DFT results

With PBEsol, we obtain for the point defect Ge<sub>Au</sub> in tetra-auricupride (AuCu) (on 1 of 16 sublattice sites) a density of states within about 0.4 eV of the Fermi level of 0.300 states/eV per atom.
Calculations on Hf2ZrTiAsS7 (P1) (close pair) with rev-vdW-DF2 (remark: doubtful: it includes the strain energy of another functional's geometry) yield an interaction energy of the pair (negative for attraction) of -1.115 eV.
Calculations on the NdZnAsO(101) surface (P4/nmm) (3.6 Å thick film) with PBEsol yield a mean distance to the nearest neighbour of 2.277 Å, a distance between the film's outermost nuclei of 2.340 Å and a shortest distance between two atoms of 2.169 Å.
With vdW-DF-cx, we obtain for the Co<sub>2</sub>AgCu(11-20) surface (R3m) (7.8 Å thick film) a density of states within about 0.2 eV of the Fermi level of 0.805 states/eV per atom, a spin polarisation near the Fermi level of -54.27 % and a largest spin moment on one atom of 1.841 μB.
With r²SCAN, we obtain for Mg substituting for Co in MnCoGe (P63/mmc) (1 in 12) (remark: doubtful) a net spin moment of the cell of 51.4 μB.
Calculations on the neutral point defect V<sub>Zn</sub> in Fe<sub>2</sub>ZnAl (P4/mmm) (simulation box of 32 atoms) with PBEsol+DMFT yield a largest lasting moment of a d shell in the paramagnet of 1.903 μB and a largest instantaneous moment of a d shell of 2.341 μB.
With HSE06, we obtain for the neutral point defect V<sub>Pt</sub> (next to 4 Mg, 4 Pt and 4 Zr) in Mg<sub>2</sub>ZrPt<sub>3</sub> (P4/mmm) (simulation box of 24 atoms) a density of states within about 0.4 eV of the Fermi level of 0.406 states/eV per atom.
With PET-OMat-S (machine-learned potential), we obtain for the neutral point defect Co<sub>Nb</sub> (next to 12 Co, 3 Nb and 1 Ta) in TaNb<sub>3</sub>Co<sub>8</sub> (P3m1) (36-atom cell, μ<sub>i</sub> = μ<sub>i</sub>(pure element)) a formation energy of 0.46 eV.
Calculations on the neutral point defect V<sub>Ta</sub> (next to 3 C and 3 N) in TaNbCN (P3m1) (simulation box of 48 atoms) with r²SCAN yield a density of states within about 0.4 eV of the Fermi level of 0.348 states/eV per atom.
Calculations on the AlSnS<sub>2</sub>(11-20) surface (R-3m) (5.2 Å thick film) with MACE-MPA-0 (machine-learned potential) yield a surface energy of 0.53 J/m2.
With LAK, we obtain for the neutral point defect Ru<sub>Ta</sub> in Ta<sub>2</sub>CrRu (Fm-3m) (32-atom cell, μ<sub>i</sub> = μ<sub>i</sub>(pure element)) (remark: doubtful: it includes the strain energy of another functional's geometry) a formation energy of 1.59 eV.
Calculations on Fe8Co6MnNi (Fmmm) with PBEsol yield a magnetic moment of 2.17 μB/atom.
Calculations on the HfPtGe(001) surface (Pnma) (11.5 Å thick film) with r2SCAN+rVV10 yield a work function of 4.29 eV.
Calculations on the point defect Gd<sub>Ti</sub> in rock-salt TiN (Fm-3m) (on 1 of 16 sublattice sites) with HSE06 yield a density of states within about 0.4 eV of the Fermi level of 0.274 states/eV per atom, a spin polarisation near the Fermi level of 1.80 %, a net spin moment of the cell of 6.835 μB and a largest spin moment on one atom of 6.809 μB.
With HSE06, we obtain for the Ti<sub>2</sub>ZnGe<sub>3</sub>(010) surface (Amm2) (9.1 Å thick film) a density of states within about 0.2 eV of the Fermi level of 0.556 states/eV per atom.
With HSE06, we obtain for the point defect Sn<sub>Ge</sub> in GeSi<sub>7</sub> (Pmn2<sub>1</sub>) (on 1 of 4 sublattice sites) a substitution energy of 0.57 eV.
With PBEsol, we obtain for the (010) surface of Ba2SrReO6 (C2/m) (8.9 Å film) a work function of 2.78 eV.
With HSEsol, we obtain for the Co<sub>2</sub>Pd<sub>2</sub>Ni(110) surface (I4mm) (7.4 Å thick film) a density of states within about 0.2 eV of the Fermi level of 0.186 states/eV per atom, a spin polarisation near the Fermi level of -8.50 % and a largest spin moment on one atom of 2.311 μB.
With HSE06, we obtain for Sc<sub>5</sub>CuSe<sub>5</sub>S<sub>3</sub> (Cm) a hole mass (harmonic mean over directions) of 0.679 m_e and an energy of mixing from Sc5CuS8 and Sc5CuSe8 in the F-43m structure of 1.966 meV/atom.
Calculations on the Hf<sub>5</sub>Te<sub>4</sub>(101) surface (I4/m) (10.5 Å thick film) with HSEsol (remark: doubtful: it includes the strain energy of another functional's geometry) yield a surface energy of 1.31 J/m2.
With r²SCAN, we obtain for the MgZrPdAg(110) surface (F-43m) (18.6 Å thick film) a density of states within about 0.2 eV of the Fermi level of 0.629 states/eV per atom.
With r2SCAN+SOC, we obtain for the BaCa(100) surface (P4/nmm) (9.3 Å thick film) a work function of 2.48 eV.
Calculations on Bi substituting for Sn in La9AlSn2 (P4/mmm) (1 in 4) with MS-B86bl yield a density of states within about 0.4 eV of the Fermi level of 1.175 states/eV per atom.
With PBEsol, we obtain for the point defect I<sub>Te</sub> in Cu<sub>3</sub>NbS<sub>2</sub>Te<sub>2</sub> (Cmm2) (on 1 of 8 sublattice sites) a computed widest gap near the Fermi level of 0.940 eV and a computed gap between filled and empty levels of 0.000 eV.
With HSE06, we obtain for the neutral point defect Se<sub>Hg</sub> (site 5 of 6) in Hg<sub>6</sub>ZnSe<sub>3</sub>Te<sub>4</sub> (Cm) (simulation box of 42 atoms) a computed gap between filled and empty levels of 0.120 eV.
With r2SCAN+rVV10, we obtain for a sheet of γ-PdCl<sub>2</sub> (P2<sub>1</sub>/c) (1 layer thick) an ionization potential of 6.69 eV.
With rVV10, we obtain for a sheet of WMoSe<sub>2</sub>Te<sub>2</sub> (Cm) (layer count 3) (remark: doubtful) an electron affinity of 4.06 eV.
With HSE06, we obtain for Cu-site vanadium in delafossite LaCuO<sub>2</sub> (on 1 of 8 sublattice sites) a substitution energy of -0.63 eV.
Calculations on the KPbF<sub>2</sub>Br(100) surface (Cmcm) (5.9 Å thick film) with HISS yield an ionization potential of 7.68 eV.
Calculations on the point defect Zr<sub>Nb</sub> (site 1 of 2) in Nb<sub>4</sub>ZnAlC<sub>2</sub> (P-6m2) (on 1 of 16 sublattice sites) with HSE06 yield a substitution energy of -0.33 eV.
With HSE06+D3(BJ), we obtain for LaCu<sub>2</sub>Sb<sub>2</sub>S<sub>2</sub>O<sub>4</sub> (I4/mmm) a density of states within about 0.4 eV of the Fermi level of 0.223 states/eV per atom.
With HISS, we obtain for In2Ga2STe5 (Cm) a computed smallest direct gap of 1.016 eV.